Simulation summary

rVV10 run on NbW2MoTe8 (space group P3m1) finished: elastic constant C33 = 48.74 GPa, elastic constant C44 = 15.66 GPa, Poisson's ratio (Hill average) = 0.239
DFT-PBEsol run on CsK2Au3Sb2 (space group R-3m) finished: elastic constant C13 = 15.97 GPa, elastic constant C33 = 40.11 GPa, elastic constant C44 = 15.05 GPa, median energy of the optical transitions = 2.515 eV, Poisson's ratio (Hill average) = 0.275, longitudinal speed of sound in a polycrystal = 2.306 km/s
PBEsol+SOC run on SrAg2GeSi (space group I4mm) finished: density of states within about 0.2 eV of the Fermi level = 0.297 states/eV per atom
DFT-HSE06 run on Sn3Te4 (space group R-3m), on the lattice of Pt3Te4 finished: calculated band gap = 0.00 eV
MACE-MPA-0 (machine-learned potential) run on Ag2CoSiTe4 (space group I-42m) finished: formation energy = -0.03 eV/atom
DFT (LDA) run on Mg3VIr4 (space group R-3m) finished: density of states within about 0.2 eV of the Fermi level = 0.398 states/eV per atom
HISS run on Mn4P3 (space group C2/m), on the lattice of Mn4As3 finished: calculated band gap = 0.00 eV
DFT-r2SCAN run on TiRhAgSn (space group F-43m) finished: volume = 16.7 Å³/atom
DFT-PBEsol run on ZnSc2GeO6 (space group P4/mmm) finished: formation energy = -1.98 eV/atom
PET-OMat-S (machine-learned potential) run on LiVPO (space group Pmma) (remark: doubtful: it relaxed to a cell whose proportions differ from the given one's by over 8%) finished: elastic Debye temperature = 384.4 K
r2SCAN+rVV10 run on Pt2NiTi3 (space group R3m) finished: formation energy = -0.41 eV/atom
rev-vdW-DF2 run on C32H30O8S2 (space group P-1) (remark: doubtful: the k-points may have missed a band edge, or a crossing of bands) finished: electron effective mass = 4.18 m_e
PBEsol+SOC run on UCo4Sn (space group F-43m), +0.5% uniaxial strain along [111] finished: density of states within about 0.2 eV of the Fermi level = 1.227 states/eV per atom, energy relative to the unstrained cell = 0.224 meV/atom, uniaxial stress, positive in tension = 1.023 GPa
PET-OMat-S (machine-learned potential) run on Nb2Ni7 (space group C2/m) finished: formation energy = -0.26 eV/atom
HSE06+BSE run on ordered Si0.75Ge0.25C (space group Amm2), at 12 GPa finished: refractive index at 589 nm with excitons = 2.691
DFT-HSE06 run on URhIn (space group P-62m), +1.5% biaxial strain in the (0001) plane finished: calculated band gap = 0.00 eV
DFT-PBEsol run on Ta2TiMoSi4 (space group Pmm2), +0.5% uniaxial strain along [010] finished: volume = 15.1 Å³/atom
DFT-PBEsol run on Zn2HgSe3 (space group P1) finished: formation energy = -0.39 eV/atom
DFT-PBEsol run on Mo2CrRuN4 (space group P-3m1), P-3m1 order with 18% unlike pairs finished: density of states within about 0.4 eV of the Fermi level = 0.661 states/eV per atom
MN15-L run on Sc2FeIr (space group P4/mmm) finished: density of states within about 0.2 eV of the Fermi level = 0.860 states/eV per atom, mean Fermi velocity = 3.029 10⁵ m/s, spin polarisation near the Fermi level = -67.20 %, largest spin moment on one atom = 2.723 μB
DFT-r2SCAN run on InAl6P7 (space group R3m), +2% uniaxial strain along [11-20], other dimensions held finished: hole mass (harmonic mean over directions) = 0.422 m_e, energy relative to the unstrained cell = 4.131 meV/atom, uniaxial stress, positive in tension = 3.091 GPa
HSE06+D3(BJ) run on C3I3N3 (space group R-3c) (remark: doubtful) finished: electron effective mass = 1.13 m_e
SG4 run on CaSb (space group P63/mmc) (remark: doubtful: the k-mesh, or the interpolation on it, may be too coarse) finished: volume = 31.5 Å³/atom
DFT-PBEsol run on Mn2Ti2CSi2 (space group I4/mmm), on the lattice of Mn2Zr2CSi2 finished: density of states within about 0.2 eV of the Fermi level = 0.776 states/eV per atom, spin polarisation near the Fermi level = -5.58 %, shear modulus (Hill average) = 79.30 GPa, Young's modulus (Hill average) = 193.8 GPa, elastic constant C11 = 286.2 GPa, elastic constant C12 = 91.21 GPa
DFT (LDA) run on Lu2C (space group P-3m1) finished: density of states within about 0.2 eV of the Fermi level = 0.793 states/eV per atom, mean Fermi velocity = 2.361 10⁵ m/s
DFT-PBEsol run on SrAuBi (space group P63/mmc) finished: elastic constant C44 = 20.43 GPa, Poisson's ratio (Hill average) = 0.276, longitudinal speed of sound in a polycrystal = 2.939 km/s, transverse speed of sound in a polycrystal = 1.634 km/s, elastic Debye temperature = 176.4 K
DFT-PBEsol run on SiO2 (silicon(IV) oxide) (space group Cc), +4.5% shear strain between [010] and [001] finished: electron effective mass = 0.55 m_e [measured: SiO2 (amorphous): electron mass 0.5 m_e (film, tunnelling effective mass, thermally grown thin oxide, Fowler-Nordheim tunnelling)]
HSE06+BSE run on MnTi3O8 (space group R-3m) finished: binding energy of the lowest direct exciton = 1.085 eV, energy of the lowest bright exciton = 2.677 eV
WC run on Sc4AsSe3 (space group Cmmm), +3% uniaxial strain along [010], other dimensions held finished: density of states within about 0.2 eV of the Fermi level = 0.519 states/eV per atom
DFT-r2SCAN run on ordered Zr0.5Ti0.5Si0.5Ge0.5 (space group Pmmm) finished: density of states within about 0.2 eV of the Fermi level = 0.471 states/eV per atom, mean Fermi velocity = 3.921 10⁵ m/s
MS0 run on CoIn4 (space group Im-3m) finished: formation energy = -0.03 eV/atom
PET-OMat-S (machine-learned potential) run on Pu4BiP3 (space group Pm-3m) finished: longitudinal speed of sound in a polycrystal = 3.460 km/s, transverse speed of sound in a polycrystal = 1.998 km/s, elastic Debye temperature = 224.5 K